When Al6Zn2Ag3 in R-3m is calculated with BEEF-vdW, the density of states within about 0.4 eV of the Fermi level is 0.332 states/eV per atom.

We ran rev-vdW-DF2 on Ge3Te4 in R-3m and found that its density of states within about 0.4 eV of the Fermi level is 0.538 states/eV per atom.

We ran r2SCAN+rVV10+SOC on Nb in P63/mmc and found that its density of states within about 0.4 eV of the Fermi level is 0.806 states/eV per atom.

When a neutral vacancy on the Rh sublattice in AlNiCoRh in I-4m2 (32-atom cell) is calculated with r2SCAN+rVV10, the density of states within about 0.4 eV of the Fermi level is 0.700 states/eV per atom, the spin polarisation near the Fermi level is -52.37 %, the net spin moment of the cell is 20.74 μB and the largest spin moment on one atom is 1.905 μB.

We ran r2SCAN on Sc5Sb4Se in I4/m and found that its density of states within about 0.4 eV of the Fermi level is 0.289 states/eV per atom.

We ran PBEsol+SOC on SnVS2Se2 in P-3m1 and found that its density of states within about 0.4 eV of the Fermi level is 0.382 states/eV per atom, its largest spin moment on one atom is 1.156 μB and its largest orbital moment on one atom, in size is 0.011 μB.

We ran rVV10 on Ga3B5N7As in R3m and found that its density of states within about 0.4 eV of the Fermi level is 0.070 states/eV per atom.

When W2B3 in Imm2 is calculated with TM, the density of states within about 0.4 eV of the Fermi level is 0.269 states/eV per atom.

We ran r2SCAN on Rh5Mo3 in Amm2 and found that its density of states within about 0.4 eV of the Fermi level is 0.757 states/eV per atom.

When L12 Co3Ti in Pm-3m is calculated with optB86b-vdW, the density of states within about 0.4 eV of the Fermi level is 1.255 states/eV per atom, the spin polarisation near the Fermi level is -49.55 % and the largest spin moment on one atom is 1.019 μB.

When Ni3VSe4 in P-43m is calculated with HSE12, the density of states within about 0.4 eV of the Fermi level is 0.659 states/eV per atom.

We ran PBEsol on a neutral Mo-on-Zr antisite (8-fold site) in Rh2MoZr3 in P4/mmm (24-atom cell) and found that its density of states within about 0.4 eV of the Fermi level is 0.878 states/eV per atom.

We ran HSE06 on a Rh-for-Sn substitution in A15 SnV3 (1 in 8) and found that its density of states within about 0.4 eV of the Fermi level is 0.822 states/eV per atom.

When SrLaO4 in C2/m is calculated with LDA, the density of states within about 0.4 eV of the Fermi level is 0.863 states/eV per atom.

When a F-for-S substitution in 1T-vanadium disulfide (12.5% F) is calculated with LDA, the density of states within about 0.4 eV of the Fermi level is 0.598 states/eV per atom, the spin polarisation near the Fermi level is -1.45 %, the net spin moment of the cell is 3.063 μB and the largest spin moment on one atom is 1.139 μB.

When a P-for-S substitution (3-fold site) in Ag2V3SbS6 in P31m (1 in 18) is calculated with r2SCAN, the density of states within about 0.4 eV of the Fermi level is 0.574 states/eV per atom.

We ran OFR2 on Al23MgN16As8 in P3m1 and found that its density of states within about 0.4 eV of the Fermi level is 0.082 states/eV per atom.

When Sn6Ti3S6P2Se10 in Cm (far pair) is calculated with rVV10, the density of states within about 0.4 eV of the Fermi level is 0.337 states/eV per atom and the interaction energy of the pair (negative for attraction) is -0.376 eV.

We ran TM on tantalum(IV) sulfide (TaS2) in R-3m and found that its density of states within about 0.4 eV of the Fermi level is 0.467 states/eV per atom.

When a neutral Pt-on-La antisite (next to 3 Au and 10 Zn) in Zn4AuPtLa2 in Amm2 (32-atom cell) is calculated with HSE06, the density of states within about 0.4 eV of the Fermi level is 0.436 states/eV per atom.

We ran HSE12s on titanium trialuminide (TiAl3) in I4/mmm and found that its density of states within about 0.4 eV of the Fermi level is 0.298 states/eV per atom.

When a neutral vacancy on the Mo sublattice (site 3 of 3) in RhMo5Nb6 in C2/m (24-atom cell) is calculated with r2SCAN+SOC, the density of states within about 0.4 eV of the Fermi level is 0.647 states/eV per atom.

When Ir6WMn in P-6m2 is calculated with WC (remark: not the ground state), the density of states within about 0.4 eV of the Fermi level is 0.767 states/eV per atom, the spin polarisation near the Fermi level is 40.07 % and the largest spin moment on one atom is 2.696 μB.

When SnGaAg14 in Amm2 is calculated with HISS, the density of states within about 0.4 eV of the Fermi level is 0.231 states/eV per atom.

When a neutral vacancy on the Sc sublattice (5-fold site) in Sc2S in P4/nmm (24-atom cell) is calculated with PBEsol, the density of states within about 0.4 eV of the Fermi level is 0.831 states/eV per atom.

When a neutral Co vacancy in LaCoGeN in P4/nmm (32-atom cell) is calculated with HSEsol, the density of states within about 0.4 eV of the Fermi level is 0.329 states/eV per atom.

When PbAl7Ir4Ta4 in C2/m (far pair) is calculated with r2SCAN, the density of states within about 0.4 eV of the Fermi level is 0.323 states/eV per atom.

When a neutral Cu-on-Ag antisite in InCuAgY in F-43m (32-atom cell) is calculated with r2SCAN+D3(BJ)-ATM, the density of states within about 0.4 eV of the Fermi level is 0.344 states/eV per atom.

We ran LDA on GaZnCoRh in F-43m and found that its density of states within about 0.4 eV of the Fermi level is 0.633 states/eV per atom.

We ran PBEsol on a neutral Ni vacancy in Co2Ni3Cu in P-3m1 (36-atom cell) and found that its density of states within about 0.4 eV of the Fermi level is 1.239 states/eV per atom, its spin polarisation near the Fermi level is -62.85 %, its net spin moment of the cell is 29.77 μB and its largest spin moment on one atom is 1.740 μB.

We ran r2SCAN on InPt3Sr2Ge4 in P-4m2 and found that its density of states within about 0.4 eV of the Fermi level is 0.389 states/eV per atom.

When a neutral vacancy on the S sublattice (site 6 of 6) in a sheet of Sn3TaS6Se2 (36-atom cell) is calculated with WC, the density of states within about 0.4 eV of the Fermi level is 0.245 states/eV per atom.